Calculated properties

With r²SCAN, we obtain for Bi at the Σ3 (111)[1-10] symmetric tilt grain boundary in bcc Mo (substituting on the most open Mo site, one solute atom per 0.69 nm²) (remark: this method missed its lab check) a segregation energy relative to a substitutional site in bulk Mo (negative = favorable segregation) of -1.76 eV.